r2SCAN meta-GGA run on B3-type Al0.75Sc0.25N with Y at 2.08% cation-site occupancy, relaxed lattice parameters and positions (zero stress), one Al35Sc12YN48 SQS, no configurational averaging (remark: not checked against measurements) finished: ΔE relative to wurtzite = 107.0 meV per formula unit
r2SCAN+rVV10 run on Gd-substituted Al0.67Sc0.33N in the rocksalt structure (Gd cation-site fraction 4.17%), relaxed lattice parameters and positions (zero stress), one Al30Sc16Gd2N48 SQS, no configurational averaging (remark: this method missed its lab check) finished: ΔE relative to wurtzite = 155.1 meV per formula unit
r2SCAN meta-GGA run on Ga0.75Sc0.25N:Lu (2.08 cat%), layered hexagonal structure with the layers fixed flat, relaxed lattice parameters and positions (zero stress), one Ga35Sc12LuN48 SQS, no configurational averaging (remark: not checked against measurements) finished: ΔE relative to wurtzite = 266.9 meV per formula unit
r2SCAN+rVV10 run on rock salt Ga0.75Sc0.25N with B on 8.33% of the cation sites, stress-free, one quasi-random Ga32Sc12B4N48 cell (remark: this method missed its lab check) finished: ΔE relative to wurtzite = 428.5 meV per formula unit
DFT (PBEsol) run on Al0.67Sc0.33N in the NaCl (B1) structure containing 2.08% calcium and 2.08% hafnium on the metal sites, relaxed lattice parameters and positions (zero stress), one Al30Sc16HfCaN48 SQS, no configurational averaging (remark: the same calculation in r2SCAN+rVV10 missed its lab check) finished: ΔE relative to wurtzite = 34.7 meV per formula unit
DFT (PBEsol) run on Mg+Hf co-substituted AlN in the zinc blende structure (cation site fractions: Mg 12.5%, Hf 12.5%), relaxed lattice parameters and positions (zero stress), one Al36Mg6Hf6N48 SQS, no configurational averaging (remark: not checked against measurements) finished: ΔE relative to wurtzite = 47.8 meV per formula unit
r2SCAN+rVV10 run on layered hexagonal Al0.75Sc0.25N, held flat, with Zr substituted on 18.8% of cation sites and 6.25% of cation sites left vacant for charge compensation, relaxed lattice parameters and positions (zero stress), one Al24Sc12Zr9N48 SQS, no configurational averaging (remark: not checked against measurements) finished: ΔE relative to wurtzite = 38.1 meV per formula unit
r2SCAN+rVV10 run on Be-substituted ZnO in the rocksalt structure (Be cation-site fraction 16.7%), relaxed lattice parameters and positions (zero stress), one Zn40Be8O48 SQS, no configurational averaging (remark: this method missed its lab check) finished: ΔE relative to wurtzite = 264.2 meV per formula unit